Computed values

Compound  Symmetry  System  Method  Remark  Principal value of A(⁹⁵Mo) smallest in magnitude [MHz]  ⁹⁵Mo principal hyperfine coupling constant of intermediate magnitude [MHz]  Largest-magnitude principal value of the ⁹⁵Mo hyperfine tensor [MHz]  ⁹⁵Mo isotropic HFCC due to spin polarization of the core electrons [MHz]
bixbyite In₂O₃  Ia3̄  substitutional Mo on the In site, charge +1, spin 1, on the In site with 6 O at a mean 2.19 Å, about C2 symmetry, nucleus: Mo with 6 O at 2.01 to 2.16 Å, part of the defect and with the most spin  HSE06 hybrid DFT  transition-metal guests' couplings missed their lab check; the orbital term is left out, and may be large  65.6  89.2  100  18.0
tetragonal SrTiO₃  -  substitutional Mo on the Ti site, charge +1, spin 1/2, about C1 symmetry, nucleus: Mo with 6 O at 1.86 to 2.02 Å, part of the defect and with the most spin  HSE06 hybrid DFT  transition-metal guests' couplings missed their lab check; some of the distortion may be the host's own; the orbital term is left out, and may be large  54.3  54.6  150  17.0